Computed values

With r²SCAN, we obtain for ScGe (space group Cmcm) an elastic constant (C11) of 172 GPa, an elastic constant (C12) of 41.1 GPa, an elastic constant (C13) of 81.6 GPa, an elastic constant (C22) of 224 GPa, an elastic constant (C23) of 25.4 GPa and an elastic constant (C33) of 185 GPa.
Calculations on Ag3NbS4 (space group Pmn21) with r²SCAN yield an elastic constant (C11) of 58.7 GPa, an elastic constant (C12) of 43.0 GPa, an elastic constant (C13) of 49.3 GPa, an elastic constant (C22) of 60.1 GPa, an elastic constant (C23) of 50.6 GPa and an elastic constant (C33) of 91.1 GPa.
Calculations on La5Sn3S (space group P6_3/mcm) with r²SCAN yield an elastic constant (C11) of 119 GPa, an elastic constant (C12) of 37.6 GPa, an elastic constant (C13) of 34.8 GPa, an elastic constant (C33) of 76.1 GPa and an elastic constant (C44) of 29.9 GPa.
Calculations on Ga3Te3I (space group Pnma) with r²SCAN+rVV10 yield an elastic constant (C44) of 10.6 GPa, an elastic constant (C55) of 11.1 GPa and an elastic constant (C66) of 10.7 GPa.
Calculations on Sr2NiSi2 (space group C2/m) with r²SCAN yield an elastic constant (C11) of 53.9 GPa, an elastic constant (C12) of 29.4 GPa, an elastic constant (C13) of 36.6 GPa, an elastic constant (C22) of 90.3 GPa, an elastic constant (C23) of 34.9 GPa and an elastic constant (C33) of 102 GPa.
With r²SCAN, we obtain for RhPdP (space group Pnma) an elastic constant (C44) of 70.2 GPa, an elastic constant (C55) of 64.7 GPa and an elastic constant (C66) of 76.2 GPa.
With r²SCAN+U, we obtain for SrNiF4 (space group Cmc2_1) an elastic constant (C44) of 15.8 GPa, an elastic constant (C55) of 47.7 GPa and an elastic constant (C66) of 29.4 GPa.
With r²SCAN+rVV10, we obtain for C2H3KN4O4 (space group P2_1/c) an elastic constant (C44) of 14.8 GPa, an elastic constant (C55) of 13.3 GPa, an elastic constant (C66) of 13.0 GPa, an elastic constant (C15) of 2.6 GPa, an elastic constant (C25) of -1.6 GPa and an elastic constant (C35) of 0.2 GPa.
Calculations on C9H6N3O7Tb (space group P-1) with r²SCAN+rVV10 yield an elastic constant (C11) of 47.6 GPa, an elastic constant (C12) of 31.3 GPa, an elastic constant (C13) of 21.4 GPa, an elastic constant (C22) of 70.2 GPa, an elastic constant (C23) of 25.0 GPa and an elastic constant (C33) of 73.9 GPa.
Calculations on Mn2TaTe6 (space group C2/m) with r²SCAN+rVV10 yield an elastic constant (C44) of 16.3 GPa, an elastic constant (C55) of 11.5 GPa, an elastic constant (C66) of 24.3 GPa, an elastic constant (C15) of 4.1 GPa, an elastic constant (C25) of 3.5 GPa and an elastic constant (C35) of 7.2 GPa.
With r²SCAN, we obtain for CaAuIn2 (space group Cmcm) an elastic constant (C11) of 114 GPa, an elastic constant (C12) of 37.9 GPa, an elastic constant (C13) of 57.7 GPa, an elastic constant (C22) of 109 GPa, an elastic constant (C23) of 35.3 GPa and an elastic constant (C33) of 92.7 GPa.
Calculations on SrBr2·H2O (space group Pnma) with r²SCAN yield an elastic constant (C44) of 16.1 GPa, an elastic constant (C55) of 11.4 GPa and an elastic constant (C66) of 14.7 GPa.
With r²SCAN, we obtain for FeGeO (space group Amm2) an elastic constant (C44) of 26.2 GPa, an elastic constant (C55) of 26.7 GPa and an elastic constant (C66) of 37.8 GPa.
Calculations on C9H18N2O4 (space group P2_1) with r²SCAN+rVV10 yield an elastic constant (C11) of 26.2 GPa, an elastic constant (C12) of 10.7 GPa, an elastic constant (C13) of 7.9 GPa, an elastic constant (C22) of 16.4 GPa, an elastic constant (C23) of 5.7 GPa and an elastic constant (C33) of 14.1 GPa.
With r²SCAN, we obtain for La8ZnGa2 (space group C2/m) an elastic constant (C44) of 27.6 GPa, an elastic constant (C55) of 3.3 GPa, an elastic constant (C66) of 18.1 GPa, an elastic constant (C15) of -2.5 GPa, an elastic constant (C25) of -2.6 GPa and an elastic constant (C35) of 2.3 GPa.
With r²SCAN, we obtain for Ag2Pd(SO4)2 (space group P-1) an elastic constant (C45) of 1.8 GPa, an elastic constant (C46) of -1.4 GPa and an elastic constant (C56) of -2.8 GPa.